Compound  Case  Functional  Remark  Average first-shell distance around cadmium [Å]  off-site displacement of the cadmium atom [Å]  Average bond length of the replaced host atom before doping [Å]
InAlP2 (P-4m2) doped with cadmium to 6.8×10²⁰ cm⁻³ (6.25% of the indium sites)  ordered alloy at its undoped r2SCAN lattice constants, regularly spaced neutral dopants with local -42m symmetry  DFT (r2SCAN)  not checked against measurements  2.545  0.00  2.538